DFT results

With MACE-MPA-0 (machine-learned potential), we obtain for Sr2HfZrP4 in P2/m a formation energy of -1.22 eV/atom. With vdW-DF3-opt2, we obtain for Al2RuTi in F-43m, no. 216 (remark: doubtful: it includes the strain energy of another functional's geometry) a formation energy of -0.54 eV/atom.